Computed values

[r2SCAN+rVV10] parallel-plate capacitor of wurtzite-type Al0.67Sc0.33N(0001) with both W(110) plates grounded, 8 cation planes thick, ordered alloy with zigzag chains of the rarer cation, bcc W strained to fit the film, abrupt single-domain model, with 1/3 N added for each outermost cation at its top interface, polarized away from the top interface, planes counted from the interface that the polarization points away from (remark: not checked against measurements): out-of-plane polar offset Δz(cation–anion) at cation plane 7 = 0.51 angstrom, out-of-plane polar offset Δz(cation–anion) at cation plane 8 = 0.54 angstrom
[r2SCAN+rVV10] (0001)-oriented wurtzite Al0.75Y0.25N between short-circuited tantalum-terminated TaC(111) electrodes, 8-cation-plane alloy film, zigzag-chain minority-cation order, TaC (rock salt) strained to match, abrupt contacts, single-domain state, planes indexed from the contact P points away from (remark: not checked against measurements; the electrode is strained by up to 6.2%): out-of-plane polar offset Δz(cation–anion) at cation plane 7 = 0.59 angstrom, out-of-plane polar offset Δz(cation–anion) at cation plane 8 = 0.58 angstrom
[r2SCAN+rVV10] shorted capacitor with a tetragonal BaTiO3 (001) ferroelectric layer (P4mm) on SrRuO3(001) and under SrVO3(001), each electrode SrO-terminated at the film, 17 cation planes thick, ending in TiO2, cubic perovskite SrRuO3 and cubic perovskite SrVO3 strained to fit the film, abrupt single-domain model, polarized away from the top interface, planes counted from the interface that the polarization points away from (remark: not checked against measurements): out-of-plane polar offset Δz(cation–anion) at cation plane 7 = 0.12 angstrom, out-of-plane polar offset Δz(cation–anion) at cation plane 8 = 0.10 angstrom, out-of-plane polar offset Δz(cation–anion) at cation plane 9 = 0.12 angstrom, out-of-plane polar offset Δz(cation–anion) at cation plane 10 = 0.10 angstrom, out-of-plane polar offset Δz(cation–anion) at cation plane 11 = 0.12 angstrom, out-of-plane polar offset Δz(cation–anion) at cation plane 12 = 0.10 angstrom
[r2SCAN+rVV10] MFM capacitor of tetragonal (P4mm) PbZr0.5Ti0.5O3 (001) with its Ir-terminated IrAl(001) top and bottom electrodes shorted, 16 cation planes thick, ending in (Zr,Ti)O2 below and PbO above, ordered alloy, CsCl-type IrAl strained to fit the film, abrupt single-domain model, polarized away from the top interface, planes counted from the interface that the polarization points away from (remark: not checked against measurements; the electrode is strained by up to 5.7%): out-of-plane polar offset Δz(cation–anion) at cation plane 7 = 0.40 angstrom, out-of-plane polar offset Δz(cation–anion) at cation plane 8 = 0.30 angstrom, out-of-plane polar offset Δz(cation–anion) at cation plane 9 = 0.40 angstrom, out-of-plane polar offset Δz(cation–anion) at cation plane 10 = 0.30 angstrom, out-of-plane polar offset Δz(cation–anion) at cation plane 11 = 0.40 angstrom, out-of-plane polar offset Δz(cation–anion) at cation plane 12 = 0.30 angstrom
[r2SCAN+rVV10] ferroelectric Pca2_1 ZrO2(001) film sandwiched between W(110) electrodes under short-circuit conditions, 8 cation planes thick, bcc W strained to fit the film, abrupt single-domain model, polarization counted from cubic fluorite, with 1/2 O added for each outermost cation at its top interface, polarized away from the top interface, planes counted from the interface that the polarization points away from (remark: not checked against measurements): out-of-plane polar offset Δz(cation–anion) at cation plane 7 = 0.32 angstrom